Q: What does HSE06 ΔSCF on r²SCAN+rVV10 geometries give for an O atom (in C3H7Cl3MoO; bonded to C and Mo) of the adsorbed product of the step O-MoCl4* + iPrOH → O-MoCl3(OiPr)* + HCl (earlier: MoCl5 binds at O-H and loses Cl as HCl) on α-cristobalite SiO<sub>2</sub>(101) surface with 4.9 single silanol groups per nm² (coverage 0.61 per nm²) (remark: not checked against measurements; the product may have lower forms)?
A: The core-level O 1s binding-energy shift (relative to O bonded to H and C in gaseous iPrOH) is -0.65 eV.

Task: estimate the optB88-vdW on rev-vdW-DF2 geometries result for an ordered monolayer of the thiol C12H26S (R-SH → RS* + ½ H2, R = dodecyl) on clean rhodium (111) surface (remark: this kind of calculation missed its lab check).
Answer: surface coverage that minimizes the energy per molecule (out of 4.02, 4.6 and 5.36) 4.02 molecules/nm²

Task: estimate the ωB97M-V//PBE0-D3(BJ) result for the gas-phase reaction Ru(OAc)2 → Ru(OAc) + OAc (remark: not checked against measurements).
Answer: bond dissociation enthalpy at 298 K 451.8 kJ mol⁻¹, Gibbs energy change on reaction at 298 K and 1 bar 389 kJ mol⁻¹, Gibbs energy change on reaction at 500 K and 1 bar 346 kJ mol⁻¹ and Gibbs energy change on reaction at 700 K and 1 bar 303 kJ mol⁻¹

Task: estimate the LAK on r²SCAN geometries result for an O atom (bonded to 2 In and 2 Zn; 2.76 Å from the defect) at interstitial H (charge -1; as a hydroxyl; nearest metals In at 2.5 Å, Zn at 2.6 Å, In at 2.7 Å, In at 2.7 Å and In at 3.0 Å) in amorphous In-Ga-Zn oxide (In:Ga:Zn = 4:1:1) (remark: such values missed their lab check; a learned potential made the glass; it may ionize in a larger cell; metals trap two of the electrons, and in HSE06 such forms are almost never as stable as charge +1).
Answer: ¹⁷O QCC (C_Q) -1.07 MHz

Task: estimate the optB88-vdW//rev-vdW-DF2 result for the bond-breaking step MoO<sub>2</sub>F* → MoO<sub>2</sub>* + F* on oxygen-precovered molybdenum (110), 10.7 O nm⁻² (1.12 nm² cell) (remark: this method puts whole depositions too far uphill; the layer rearranges into a higher form than its reference, and a lower one may exist; the layer has a lower arrangement that the search missed).
Answer: reaction energy for separately adsorbed reactants and products 1.09 eV

Task: estimate the HSE06-D3(BJ)//r²SCAN+rVV10 result for the reaction O-Hf(C5H5)(NMe2)2* + O3 → O-Hf(C5H5)(NMe2)(NMeCH2-OOOH)* (oxidant's insertion; following O-H* + HfCp(NMe2)3 → O-Hf(C5H5)(NMe2)2* + HNMe2; the grafted Hf is bonded to two O of the surface) on hydroxylated monoclinic HfO<sub>2</sub>(-111) with 2.3 terminal and 2.3 bridging OH/nm² (1.31 nm² cell) (remark: not checked against measurements; an electron probably moves on adsorption; the surface has already gained unpaired spins).
Answer: adsorption energy before reaction (negative if bound) -1.10 eV

Q: What does r²SCAN+rVV10 give for the etch step *WBr2 + *Br → WBr3(g) (the W is an adatom, and takes Br from the terrace) on (110) surface of tungsten carrying 0.9 Br per nm² on the terrace (1.13 nm² cell)?
A: The tungsten-bromine distance in the transition-state geometry, for the bond that forms is 2.62 Å, the W-Br distance at the transition state, a bond that the reaction breaks, shorter of two is 3.95 Å, the W-Br distance at the transition state, a bond that the reaction breaks, longer of two is 5.41 Å and the lower-bound estimate of the imaginary harmonic frequency at the transition state is 66 cm⁻¹.

Q: What does rev-vdW-DF2//r²SCAN+rVV10 give for HfCl<sub>4</sub> on the 2×1 reconstructed Si(100) surface terminated by one F per dimer atom (coverage 0.85 per nm², intact) (remark: not checked against measurements; at best metastable, as a reacted form is lower in r2SCAN+rVV10)?
A: The adsorption energy, defined as E(adsorbate/surface) − E(surface) − E(free adsorbate) is -0.44 eV.